First-principles data

Calculations on Ag2SrGeSe4 (I222, no. 23) with HSE06 yield a theoretical VBM–CBM gap of 0.73 eV. Calculations on SnZnSrSe4 (Fdd2, no. 43) with HSE06 yield a theoretical VBM–CBM gap of 2.71 eV. As measured, SnZnSrSe4 (orthorhombic) has a band gap of 2.14 eV. With HSE06, we obtain for Sb4Te3Se3 (R3m, no. 160) a theoretical VBM–CBM gap of 0.35 eV. Experiment gives Sb2Se1.5Te1.5 (alloy) an optical gap of 0.09 eV (optical properties). With HSE06, we obtain for Ta2Sr4O9 (P-3c1, no. 165) a theoretical VBM–CBM gap of 5.79 eV. When Ta2Sr4O9 (cubic) is measured, the band gap is 4.81 eV (powder).